Formula & Symmetry & System & Method & Remark & Isotropic ⁶⁹Ga hyperfine coupling a [MHz] & Axial ⁶⁹Ga hyperfine coupling b (A∥ = a + 2b) [MHz] \\
\hline
wurtzite GaN & P63mc & Ca on Ga's site next to Sc on Ga's site, charge 0, spin 1/2, about C1 symmetry, nucleus: Ga with 4 N at 1.92 to 1.96 Å, 1.96 Å from the atom with the most spin, the higher in isotropic coupling's size of 2 such & PBEsol on HSE06 geometries & the isotropic part lacks core polarization & -56.7 & 2.35 \\